Compound	Symmetry	Functional	Result
Ca₂Mg₁₂Au₇	P-6	r2SCAN meta-GGA	ΔHf -0.56 eV atom⁻¹
Sc3Zn2	P4/mmm	r2SCAN meta-GGA	number of interstitial electrons per formula unit 0.22
C₁₃H₁₆AgBrN₂	P-1	r2SCAN + spin-orbit coupling	spin-splitting energy ΔE (VB) 0.00 meV; spin-splitting parameter α of the valence band 0.00 eV Å; spin splitting of the conduction band 0.00 meV; conduction-band spin-splitting coefficient α 0.00 eV Å
Sr₂ZnGaN	P2₁/m	r2SCAN meta-GGA	average volume of strontium atoms by Bader partitioning 20.4 Å^3; average volume of zinc atoms by Bader partitioning 22.2 Å^3; average volume of gallium atoms by Bader partitioning 37.4 Å^3; average volume of nitrogen atoms by Bader partitioning 19.0 Å^3